First-principles data

compound & space group & method & remark & result \\
\hline
ordered Mg$_{0.5}$Cd$_{0.5}$Te & C2/m & OFR2 & doubtful & electronic DOS in a window of about ±0.4 eV centered on the Fermi energy 0.309 states/eV per atom \\
In3Al3GaP2As5 & Cm & r2SCAN & - & hole effective mass m$_{h}$* harmonically averaged over directions 0.220 m_0; Hill-averaged shear modulus G$_{H}$ 39.29 GPa; Hill Young's modulus E$_{H}$ 99.30 GPa; enthalpy of mixing ΔH$_{mix}$ from the Cm end members In$_{3}$Al$_{4}$P$_{2}$As$_{5}$ and In$_{3}$Ga$_{4}$P$_{2}$As$_{5}$ 1.678 meV per atom; Poisson's ratio (Voigt–Reuss–Hill average) 0.264; calculated Vickers hardness (empirical relation) 5.933 GPa \\